WCrZn2N4 in P3m1, No. 156, superlattice with 2/2 periodicity by DFT (LDA) → density of states N(E) averaged over approximately E_F ± 0.4 eV 0.144 states/eV per atom
RuNiSrGe2 in I-4m2, No. 119 by SevenNet-0 (machine-learned potential) → V/N 19.2 Å³/atom
L12 Ni3Ge in Pm-3m by PBEsol+DMFT → largest screened d-shell local moment in the paramagnetic phase 0.083 μB, maximum equal-time d-shell moment 1.005 μB, quasiparticle mass renormalization 1.552
GaAlPt2Rh in Cmmm, No. 65, superlattice with 1/1 periodicity by PBEsol+DMFT → largest screened d-shell local moment in the paramagnetic phase 0.000 μB, maximum equal-time d-shell moment 1.139 μB, quasiparticle mass renormalization 1.019
PtV2Nb2 in P2/c, No. 13, superlattice with 2/2 periodicity by OFR2 → density of states N(E) averaged over approximately E_F ± 0.4 eV 1.099 states/eV per atom
Cu2RbKC4 in P4/mmm, No. 123, superlattice with 2/2 periodicity by PET-MAD-S 1.6+D3(BJ) (machine-learned potential) → E_form 0.24 eV per atom
BiSc3SbTe in P2/c, No. 13, superlattice with 2/2 periodicity by hybrid DFT (HSE06) → density of states N(E) averaged over approximately E_F ± 0.4 eV 0.329 states/eV per atom
Zr2Mn2Zn6CuHg in R3m, 1 + 1 superlattice by rMS-RPBEl → net magnetic moment μ 0.25 μB per atom
Ti2Zr2TeSSe6 in Pm, No. 6, superlattice with 2/2 periodicity by DFT (LDA) → density of states N(E) averaged over approximately E_F ± 0.4 eV 0.376 states/eV per atom
GaInAsSb in P2221, No. 17 by r2SCAN+D3(BJ) (remark: doubtful: it includes the strain energy of another functional's geometry) → E_form -0.26 eV per atom
Zn3NiGd2 in Pmm2, No. 25 by DFT (r2SCAN) → net magnetic moment μ 2.48 μB per atom
CoRuSc4 in I422, No. 97 by PET-OMat-S (machine-learned potential) → bulk elastic modulus 86 GPa
GeSe2 in I-42d by DFT-PBEsol → V/N 26.7 Å³/atom
VTa2 in P4/mmm, No. 123 by PET-OMAD-S (machine-learned potential) → E_form 0.02 eV per atom
B11 AgTi in P4/nmm, No. 129 by DFT (r2SCAN) → lattice parameter a 2.901 Å, lattice constant c 8.146 Å, volumetric mass density 7.543 g/cc, mean NN distance 2.846 Å, average distance between Ti and its 12 nearest neighbours 2.874 Å [lab value: a = 4.11 Å (tP4)]
Te2Se, two-dimensional (2D) nanosheet, 2L, θ = 180°, Te atop Se by HSE06+D3 → calculated minimum direct band gap 0.891 eV, interlayer binding energy E_b of the two sheets 0.160 J m⁻²
PbSnRh in Pba2, No. 32, superlattice with 2/2 periodicity by WC → calculated bandgap 0.00 eV
AlFeMn2 in P4/mmm, No. 123 by DFT-PBEsol → aggregate compressional wave velocity V_P 6.814 km/s, transverse elastic wave velocity in the polycrystal 3.791 km/s, Debye temperature derived from elastic moduli 556.0 K
V4W in I4/m, No. 87 by WC → density of states N(E) averaged over approximately E_F ± 0.4 eV 1.385 states/eV per atom
Ni4MoV in Pmmm, No. 47, superlattice with 1/1 periodicity by hybrid DFT (HSE06) → Debye temperature derived from elastic moduli 478.4 K
HgCdPb2S3Se in R3m, No. 160, superlattice with 1/1 periodicity by hybrid DFT (HSE06) → calculated bandgap 0.92 eV
CVMo in P-3m1, No. 164, superlattice with 2/2 periodicity by PET-MAD-S 1.6 (machine-learned potential) → bulk elastic modulus 233 GPa
1T-MnSe2 in P-3m1, No. 164 by DFT (LDA) → net magnetic moment μ 0.77 μB per atom [lab value: MnSe2 (P-3m1): saturation moment per atom 1.3 μB (monolayer, film, approximate, MBE-grown on GaSe-seeded GaAs)]
InAu2Ba2 in Immm, No. 71 by DFT (r2SCAN) → E_form -0.73 eV per atom